DFT results

* PtB (platinum monoboride) (No. 139): r²SCAN a 3.817 angstrom, c lattice constant 7.509 angstrom, density 12.50 g/cm³, average nearest-neighbor distance ⟨dNN⟩ 1.936 angstrom, average bond length from Pt to its 4 closest atoms 2.166 angstrom; vs experiment: PtB (P63/mmc): density 17.253 g/cm³ (X-ray)
* KBr2 (No. 12), +1.5% biaxial strain parallel to (100): GGA-PBEsol a 8.594 angstrom, unit-cell parameter b 4.980 angstrom, c lattice constant 12.16 angstrom, density 2.691 g/cm³, average nearest-neighbor distance ⟨dNN⟩ 2.905 angstrom, min. K–1NN distance 3.225 angstrom
* MgTiCuZn (F-43m), at 20 GPa: r²SCAN a 5.932 angstrom, density 6.400 g/cm³, average nearest-neighbor distance ⟨dNN⟩ 2.568 angstrom, min. Mg–1NN distance 2.568 angstrom, longest Mg–neighbour distance in the first coordination sphere 2.568 angstrom, (V − V0)/V0 -13.37 %
* MgCdSTe (Pmm2), -4.5% biaxial strain in the (001) plane: r²SCAN a 4.153 angstrom, unit-cell parameter b 4.178 angstrom, c lattice constant 6.439 angstrom, density 4.405 g/cm³, average nearest-neighbor distance ⟨dNN⟩ 2.559 angstrom, min. Te–1NN distance 2.739 angstrom
* NiSi2 (nickel disilicide) (No. 225): r²SCAN a 5.384 angstrom, density 4.889 g/cm³, average nearest-neighbor distance ⟨dNN⟩ 2.331 angstrom, min. Si–1NN distance 2.331 angstrom, longest Si–neighbour distance in the first coordination sphere 2.331 angstrom; vs experiment: a = 5.406 Å (cubic), density 4.83 g/cm³
* MgCd2Se3 (No. 156): r²SCAN a 4.296 angstrom, c lattice constant 21.01 angstrom, density 4.808 g/cm³, average nearest-neighbor distance ⟨dNN⟩ 2.614 angstrom
* TiIrRhIn (I-4m2): r²SCAN a 4.220 angstrom, c lattice constant 7.001 angstrom, density 12.20 g/cm³, average nearest-neighbor distance ⟨dNN⟩ 2.741 angstrom, min. Ti–1NN distance 2.741 angstrom, longest Ti–neighbour distance in the first coordination sphere 2.984 angstrom
* ZnAlAsSe (No. 160), -1.5% biaxial strain parallel to (0001): r²SCAN a 3.949 angstrom, c lattice constant 19.78 angstrom, density 4.591 g/cm³, average nearest-neighbor distance ⟨dNN⟩ 2.422 angstrom, min. Zn–1NN distance 2.417 angstrom, longest Zn–neighbour distance in the first coordination sphere 2.465 angstrom